Calculated properties

Formula & Functional & Remark & Result \\
\hline
AlO* → Al* + O* on Mo(111) & RPBE//rev-vdW-DF2 & the barrier may be too low, as DFT didn't follow the whole path & intrinsic activation energy of the surface step, from the adsorbed reactant 0.49 eV \\
CH$_2$C* on Ni(111) & rev-vdW-DF2 & - & shortest C–Ni bond length between adsorbate and surface 1.84 Å; carbon–carbon bond length in the adsorbate 1.38 Å; C–H bond length in the adsorbate 1.09 Å \\
the reaction CH2NH* → CHNH* + H* on Si-terminated tetragonal MoSi2(112) & r²SCAN+rVV10//rev-vdW-DF2 & the same calculation in rev-vdW-DF2 missed its lab check & intrinsic activation energy of the surface step, from the adsorbed reactant 1.27 eV; E$_{TS}$ relative to the gas-phase reactant -0.70 eV \\
the gas-phase reaction GeH3F → GeH3 + F & CCSD(T)//PBE0-D3(BJ) & - & reaction enthalpy for bond cleavage at 298 K 520.2 kJ/mol \\